When Rb4BiBr3 [P21/m] is calculated with HSE06+D3, the formation energy per atom is -1.54 eV/atom. We ran r2SCAN+rVV10 on Mo₂AlC MAX phase and found that its formation energy per atom is -0.18 eV/atom. We ran r2SCAN on MgMn₅As₄ [Cm] and found that its formation energy per atom is -0.44 eV/atom. We ran r2SCAN on Au₂Al₂Sn [P6₃/mmc] and found that its formation energy per atom is -0.33 eV/atom. We ran PBE on Ni₁₀Cu₃Al₇ [R-3m] and found that its formation energy per atom is -0.49 eV/atom. We ran r2SCAN+U on BeCr₂O₇ [P4₂/m] and found that its formation energy per atom is -1.80 eV/atom. When Tl₃BiSe₃ [R3m] is calculated with r2SCAN+rVV10, the formation energy per atom is -0.41 eV/atom. When Hf₅OsSb₂ [I4/mcm] is calculated with PBE, the formation energy per atom is -0.48 eV/atom.